Computed values

Compound  Space group  System  Functional  Remark  Ballistic conductance relative to the clean film along the same crystal direction
iridium  Fm-3m, no. 225  freestanding 1.09-nm-thick (110)-oriented thin film, 8 atomic layers, with 9.5 O atoms/nm² adsorbed in an ordered layer on the top face, 300 K, current along [001]  PBEsol + non-self-consistent spin-orbit coupling on rescaled r2SCAN geometries  not checked against measurements; for the clean film: a lower magnetic state may have been missed; for the clean film: functionals differ widely on its moments  0.992